Compound	Symmetry	Case	Theory	Mean density of states in a window of roughly ±0.4 eV centred on E_F [states/eV per atom]
Co7NbRh2Ta2	P4mm	neutral vacancy on the Nb sublattice, 48-atom cell	r²SCAN+rVV10	0.974